Computed values

| Crystal | System | Functional | Remark | Result |
|---|---|---|---|---|
| O interstitial in amorphous In-Ga-Zn-O (In:Ga:Zn = 3:1:1) | peroxide site, bond lengths at q = 0: O–In 2.19 and 2.25 Å on one end, O–Zn 2.05 Å and O–In 2.23 Å on the other | HSE06 | a learned potential made the glass; not checked against measurements, and a related check on crystals missed; a single hole may be bound too weakly; one site in one model; includes a lasting rearrangement of the glass | (-/2-) level's depth below the conduction band minimum 1.02 eV; (-/2-) level relative to the valence band maximum 1.17 eV |
| gas-phase reaction Al(CH3CH(CH3)O)(CH3)2 + cyclo[CH2SiH2CH2SiH2] → Al(CH2SiH2CH2SiH2OCH(CH3)2)(CH3)2 | second reactant: a molecular model of a carbosilane ring of two Si; surface modeled: a low-k organosilicate | PBE0-D3(BJ)//ωB97X-D3(BJ) | not checked against measurements; another of the model's groups binds in the highest saddle, which may lie too low | ΔH‡(298 K) relative to separated reactants on the singlet surface -14.2 kJ/mol |
| amorphous In-Zn oxide (In:Zn = 1:2) | Zn atom (neighbours O at 1.85, 1.88 and 1.95 Å; nearest metal Zn at 2.90 Å; 2.43 Å from the defect) at an O vacancy (charge +2; the missing O was bonded to 2 In and 2 Zn; nearest metals In at 2.2 Å, Zn at 2.3 Å, Zn at 2.4 Å, In at 2.6 Å and Zn at 3.4 Å) | r2SCAN | such values missed their lab check; a learned potential made the glass; includes a lasting rearrangement of the glass | nuclear quadrupole coupling constant C_Q of ⁶⁷Zn 53.5 MHz; quadrupole asymmetry parameter η 0.45 |
| Si(OEt)4 adsorbed on Ru(0001), with a full layer of H in fcc hollows | coverage 0.99 per nm², intact | r2SCAN+rVV10 | - | Q_Bader(adsorbate), net -0.04 e; adsorbate-induced work function change -0.84 eV |
| Σ57 (558)[1-10] symmetric tilt grain boundary in bcc Ta | - | PBEsol + Landauer transport | the same calculation in r2SCAN missed its lab check; may depend on the cell's size | area-specific resistance 0.550 fΩ m²; ⟨R⟩, average electron reflection probability 49.3 %; G/A (Landauer) 0.8972 ×10¹⁵ S/m² |
| bare Cu(111) | reaction HfCp(OMe)3 → Hf(OMe)3* + C5H5* (HfCp(OMe)3 = (cyclopentadienyl)trimethoxohafnium), 0.88 nm² cell | RPBE//r2SCAN+rVV10 | not checked against measurements | ΔE_rxn (separated reactants → adsorbed products) 1.05 eV |
| gaseous InCl3(NCMe) | name: (acetonitrile)trichloroindium | ωB97M-V without VV10//ωB97X-D3(BJ) | not checked against measurements | average static electronic dipole polarizability 16.0 Å³ |
| *CHCHCHCHCHCH + *O → *CHCHCHCHCHC + *OH on Rh(111) | - | rev-vdW-DF2 | - | C-H bond length in the transition state (breaking bond) 1.43 angstrom; H-O bond length in the transition state (forming bond) 1.28 angstrom; rigid-slab imaginary frequency at the first-order saddle point, given as a positive number 1725 cm⁻¹; net QTAIM charge on the adsorbate in the transition state -1.12 e; zero-point vibrational energy correction to the forward reaction barrier -0.18 eV |